Calculated properties

Compound & Symmetry & System & Functional & Mean distance to the nearest neighbour [Å] & Distance between the film's outermost nuclei [Å] & Shortest distance between two atoms [Å] \\
\hline
intermetallic Ta$_4$Cr & I4/m & (100) slab, 10.8 Å thick layer & DFT-r2SCAN & 2.647 & 9.917 & 2.547 \\
LaAgO (lanthanum silver oxide) & P4/nmm & (100) slab, 6.0 Å thick layer & DFT-r2SCAN & 2.455 & 4.046 & 2.260 \\
Ca2Pd3Sb & P63/mmc & (10-10) surface, 14.5 Å film & DFT-r2SCAN & 2.821 & 13.13 & 2.621 \\
intermetallic FeZn$_2$ & Cmcm & (010) slab, 13.9 Å thick layer & DFT-PBEsol & 2.531 & 12.73 & 2.501 \\
Ta$_2$Nb$_2$CN & P3m1 & (11$\bar{2}$0) slab, 7.8 Å thick layer & DFT-r2SCAN & 2.106 & 6.117 & 2.018 \\
La$_3$AlO (lanthanum aluminum oxide) & Cmcm & (100) slab, 5.7 Å thick layer & DFT-r2SCAN & 2.601 & 4.037 & 2.396 \\
LiTiSi$_2$O$_6$ pyroxene & - & (110) slab, 12.6 Å thick layer & DFT-r2SCAN & 1.689 & 12.28 & 1.594 \\
LaVN$_2$ (lanthanum vanadium nitride) & P3$_1$21 & (10$\bar{1}$0) slab, 6.4 Å thick layer & DFT-PBEsol & 1.959 & 5.855 & 1.719 \\